Computed values

## As₄Se₂S₃ (#15), -2.4% strain applied along the [100] axis
revPBE0 results
remark: doubtful
extinction coefficient at 589 nm: 0.001

## GeAsS3 (C2/m)
r²SCAN+rVV10 results
remark: doubtful
extinction coefficient at 589 nm: 0.165

## CoV2Si2 (P4/mbm)
PBEsol results
remark: doubtful: two programs disagree under PBEsol
extinction coefficient at 589 nm: 3.330

## PdO₂F₅ (#1)
r²SCAN+D3(BJ) results
extinction coefficient at 589 nm: 0.730
real part of the complex refractive index at 193 nm: 0.325
extinction coefficient at 193 nm: 1.584

## SnAsS3 (C2/m)
r²SCAN+rVV10 results
remark: doubtful
extinction coefficient at 589 nm: 0.569
real part of the complex refractive index at 193 nm: 1.514

## MgHg3Se2Te2 (Cmm2), on the lattice of MgCd3Se2Te2
r²SCAN0 results
remark: doubtful
extinction coefficient at 589 nm: 0.462

## Ag₅Hf (#123)
LDA results
remark: doubtful
extinction coefficient at 589 nm: 4.082

## TlSnAgS₃ (#63), (001) biaxial strain, ε_∥ = +1.6%, ε_⊥ = 0
r2SCAN results
remark: doubtful
extinction coefficient at 589 nm: 0.541

## GaIn₅As₃Sb₃ (#25), +1.5% biaxial strain parallel to (100)
mBEEF results
remark: doubtful
extinction coefficient at 589 nm: 1.443

## ZrTa2Al4 (I4/mmm)
r2SCAN results
remark: doubtful: two programs disagree under PBEsol
extinction coefficient at 589 nm: 2.981

## HgCdTl₄Si₂S₈ (#111)
r2SCAN results
remark: doubtful
extinction coefficient at 589 nm: 0.076

## MgHg₃CdSe₅ (#44), at 4.5 GPa
HSE06 results
remark: doubtful
extinction coefficient at 589 nm: 0.449
real part of the complex refractive index at 193 nm: 2.345